RPBE//rev-vdW-DF2 gives the reaction Ru(dmbd)(CO)3(g) + H2(g) → Ru(s) + 3 C2H4(g) + 3 CO(g) (dmbd: 2,3-dimethylbutadiene) (remark: this method missed its lab check, putting depositions too far uphill) an electronic energy of reaction of 3.24 eV, a thermodynamic driving force as ΔG of reaction at 200 °C, each gas at 1 bar of 0.04 eV, a thermodynamic driving force as ΔG of reaction at 300 °C, each gas at 1 bar of -0.59 eV and a thermodynamic driving force as ΔG of reaction at 400 °C, each gas at 1 bar of -1.21 eV.
LAK on r2SCAN geometries gives a Zn atom (bonded to 4 O at 1.84 to 2.05 Å) in amorphous gallium-zinc oxide (2:1 Ga:Zn) (defect-free, melt-quenched sample 2) (remark: such values missed their lab check; a learned potential made the glass) an electric quadrupole interaction constant C_Q(⁶⁷Zn) of 31.5 MHz.
harmonic transition-state theory on optB88-vdW//rev-vdW-DF2 predicts that the reaction SiH2SiH2* → 2 SiH2* on Si-terminated tetragonal MoSi2(112) (remark: the same calculation in rev-vdW-DF2 missed its lab check on barriers) has a decadic logarithm of the forward rate coefficient in s⁻¹ at 200 °C of 1.1, a decadic logarithm of the forward rate coefficient in s⁻¹ at 300 °C of 3.0, a decadic logarithm of the forward rate coefficient in s⁻¹ at 400 °C of 4.4 and a log10 of the reverse rate constant in s⁻¹ at 300 °C, per site at unit coverages of 2.9.
HSE06 gives Cl substituting for Te in free-standing monolayer GaTe an equilibrium charge state at midgap of 1 e, a highest stable charge state of 1 e and a lower limit of the stable charge-state range of -1 e.
ωB97M-V//ωB97X-D3(BJ) gives gaseous HfCl3(NSi2H6) (name: trichloro(disilylamido)hafnium) an energy of the relaxed cation relative to the cation at the neutral geometry of -0.71 eV and an anion relaxation energy (E$_{relaxed}$ − E$_{neutral}$ geometry) of -0.77 eV.
LAK on r2SCAN geometries gives an O atom (bonded to 3 Ga at 1.90 to 1.98 Å) in amorphous InGaZnO4 (cooled at 3 K/ps) (defect-free, quenched sample 3) (remark: such values missed their lab check; a learned potential made the glass) a ¹⁷O C_Q of 3.13 MHz.
PBE0-D3(BJ) gives the gas-phase reaction SnCl3Br → SnCl3 + Br a bond dissociation energy at 298 K (as an enthalpy) of 290.0 kJ mol⁻¹ and a reaction entropy ΔS$_{r}$ (298 K, 1 bar) of 138 J/(mol K).
rev-vdW-DF2 gives the NiAl(110) slab with one S atom substituted at the Al site 4.2 Å below its Al/Ni-terminated surface (remark: this method missed its lab check on pure metals) a substitution energy of S for Al (S referenced to gas-phase H$_{2}$S minus H$_{2}$, Al to solid Al) of 2.26 eV.
ωB97M-V//r2SCAN+rVV10 predicts that the etch step (*O)2SiF(OH) + HF(g) + HF(g) → (*O)SiF2(OH) + *OH + HF(g) (HF breaking the Si-O back bond, with a second HF as the proton's relay) on OH-terminated α-quartz SiO$_{2}$(0001) (9.7 geminal silanols/nm²) (surface unit cell of 1.44 nm²) (remark: not checked against measurements) has an initial-state coadsorption energy E$_{coads}$ for both molecules (negative values indicate binding) of -1.01 eV, an energy of the separated products relative to the separated reactants of -0.06 eV, a minimum ΔE$_{rxn}$ over the sites sampled (separated reactants → separated products) of -0.33 eV and an energy of reaction from the isolated reactants to the adsorbed products, without desorption of -0.52 eV.
B2GP-PLYP-D3(BJ)//ωB97X-D3(BJ) predicts that the gas-phase ion-pair formation e⁻ + EtCOOH → CH3CH2CO2⁺ (rearranged) + H⁻ + e⁻ (parent molecule: propionic acid) (remark: not checked against measurements) has a thermochemical threshold E$_{th}$(0 K) of 11.03 eV.
r²SCAN predicts that a Zn atom (bonded to 4 O at 1.88 to 2.22 Å) in In-Ga-Zn oxide (amorphous, 3:1:2 metal atomic ratio) (defect-free, melt-quenched sample 2) (remark: such values missed their lab check; a learned potential made the glass; the sign means little, as η is near 1) has an electric quadrupole interaction constant C_Q(⁶⁷Zn) of -29.8 MHz and an asymmetry parameter of the nuclear quadrupole interaction of 0.91.
transition-state theory on rev-vdW-DF2//r2SCAN+rVV10 predicts that the reaction SiMe2(tBu)(NMe2) → SiMe2(tBu)* + NMe2* (SiMe2(tBu)(NMe2) = (tert-butyl)(dimethylamino)dimethylsilane) on bare Cu(111) surface (0.88 nm² surface unit cell, gas-phase pressure of 10 Pa) (remark: this method missed its lab check on sticking probabilities; the product can fall back, so it assumes a further step that takes 1 s; with estimated vibrations) has a log10 of the site-normalized net reaction rate in s⁻¹ at 150 °C, with competing channels neglected of -18.2, a log10 of the site-normalized net reaction rate in s⁻¹ at 250 °C, with competing channels neglected of -15.1, a log10 of the site-normalized net reaction rate in s⁻¹ at 350 °C, with competing channels neglected of -14.2 and a log10 of the site-normalized net reaction rate in s⁻¹ at 450 °C, with competing channels neglected of -14.2.
HSE06 + Boltzmann transport with a constant mean free path predicts that the Hf-Ga compound HfGa$_{2}$ (#141) (r2SCAN-optimized geometry) (remark: not checked against measurements) has an orbital magnetoresistance with the field perpendicular to the current (three-axis average, field × mean free path = 100 T nm) of 2.9 %, an orbital magnetoresistance with the field perpendicular to the current (three-axis average, field × mean free path = 1000 T nm) of 55 %, a longitudinal orbital magnetoresistance Δρ/ρ at Bℓ = 100 T nm, averaged over three axes of 1.4 % and a longitudinal orbital magnetoresistance Δρ/ρ at Bℓ = 1000 T nm, averaged over three axes of 26 %.
PBEsol ΔSCF on r2SCAN+rVV10 geometries predicts that an O atom (bonded to H and C, and to Hf of the surface) of intact adsorbed EtOH on amorphous HfO$_{2}$ surface at a coverage of 6.7 OH per nm² (adsorbate coverage of 0.84 per nm²) (remark: its lab check passed, but had no case like this; one small patch, and a learned potential made the glass) has a BE(O 1s) relative to E$_{vac}$ of the surface prior to adsorption (single-line experimental calibration) of 538.00 eV and an O 1s core-level shift with respect to the substrate line of 3.49 eV.
HSE06-D3(BJ)//r2SCAN+rVV10 with a ωB97M-V cluster correction predicts that the etch step (*Ge)2SiF2 → the surface without it + SiF2(g) (SiF2 leaving; once the site has reacted with 1 F2; Ge in place of three of the site's Si neighbours) on (2×1) Si(100) with F on every dimer atom, one each (surface unit cell of 1.18 nm²) (remark: r2SCAN+rVV10 missed its lab check on barriers; a lower path may exist; no saddle was found) has a kinetic barrier of 2.84 eV and an overall barrier including desorption (largest rise from any state to a later one) of 2.84 eV.
PBEsol predicts that wurtzite-type Ga$_{0.75}$Sc$_{0.25}$N with yttrium substituted on 12.5% of the cation sites (zero external stress, random alloy modelled by one Ga$_{30}$Sc$_{12}$Y$_{6}$N$_{48}$ SQS) (remark: not checked against measurements) has a k$_{t}$^2 of 16.4 %.
B2GP-PLYP-D3(BJ)//ωB97X-D3(BJ) predicts that the gas-phase dissociation WOCl4(NHMe2) → WOCl3(NHMe2) + Cl (remark: not checked against measurements) has a bond dissociation energy at 0 K of 2.47 eV.
r²SCAN gives the complex formed by a Ga-on-Al substitution and a native O interstitial (Ga$_{\mathrm{Al}}$–O$_{\mathrm{i}}$) in corundum (aluminum oxide) (defect charge of 0) (remark: such values missed their lab check, which had only other elements) an initial-state Al 2p BE shift vs. the perfect crystal (avg. of 2 atoms, 2.1 Å from defect center) of 0.16 eV, an initial-state shift in Al 2p core-electron binding energy (ΔCEBE) from its perfect-crystal value, for a single atom 2.8 Å from the defect center of 0.03 eV and an initial-state shift in Al 2p core-electron binding energy (ΔCEBE) from its perfect-crystal value, for a single atom 4.8 Å from the defect center of -0.16 eV.
BEEF-vdW on rescaled rev-vdW-DF2 geometries gives the Mo$_{3}$Si(110) slab with one Ga atom substituted at the Mo site 2.4 Å below its Si-terminated surface (remark: the same calculation in rev-vdW-DF2 missed its lab check on pure metals) an E$_{form}$(Ga_Mo) with respect to GaH$_{3}$(g) − 3/2 H$_{2}$(g) and solid Mo of 0.05 eV and a segregation energy relative to the equivalent site 4.1 Å below the surface (negative if this site is favored) of -0.11 eV.
r2SCAN + Boltzmann transport with a constant mean free path gives aluminum (r2SCAN-optimized geometry) (remark: not checked against measurements) an orbital magnetoresistance with the field perpendicular to the current (three-axis average, field × mean free path = 100 T nm) of 0.89 %, an orbital magnetoresistance with the field perpendicular to the current (three-axis average, field × mean free path = 1000 T nm) of 20 %, a longitudinal orbital magnetoresistance Δρ/ρ at Bℓ = 100 T nm, averaged over three axes of 0.44 % and a longitudinal orbital magnetoresistance Δρ/ρ at Bℓ = 1000 T nm, averaged over three axes of 8.3 %.
optB88-vdW//rev-vdW-DF2 predicts that the reaction Rh(CH$_{2}$CCH$_{2}$)(CO)$_{2}$* → Rh(CO)$_{2}$* + CH$_{2}$CCH$_{2}$* on Si-terminated MnP-type RhSi(011) (axes b < a < c) (remark: this method puts whole depositions too far uphill) has a ΔE$_{r}$ (each adsorbed species calculated separately) of -0.02 eV.
ωB97M-V//ωB97X-D3(BJ) predicts that gaseous GeH2Br2 (name: dibromogermane) has a bromine 4p content of the orbital vacated by vertical electron removal of 99 % and a root-mean-square (RMS) radius of the orbital from which the electron is removed in vertical ionization of 2.2 Å.
HSE06 gives In-doped monoclinic ZrO$_{2}$ (P21/c) with In on 6.25% of cation sites and charge-compensating vacancies on 1.56% of O sites (zero external stress, random alloy modelled by one Zr$_{30}$In$_{2}$O$_{63}$ SQS) (remark: not checked against measurements) an average high-frequency dielectric constant ε$_{∞}$ of 4.46.
r2SCAN with HSE06 band edges gives interstitial Fe (Fe$_{\mathrm{i}}$) in boron carbide (#8) (optimal growth conditions for doping, Fe at -0.38 eV on a chemical-potential scale where the pure element is 0) (remark: a lower state may be missing; not checked against measurements) a formation energy (charge +2, Fermi level at VBM) of 1.94 eV, a formation energy (charge +1, Fermi level at VBM) of 2.36 eV, a formation energy (charge 0, Fermi level at VBM) of 4.19 eV, a formation energy (charge -1, Fermi level at VBM) of 7.01 eV, a formation energy (charge -2, Fermi level at VBM) of 10.50 eV and a formation energy (charge -3, Fermi level at VBM) of 14.86 eV.